CsRb₄NaBi₂ (space group P-6m2) by HSE -> calculated bandgap energy 0.00 eV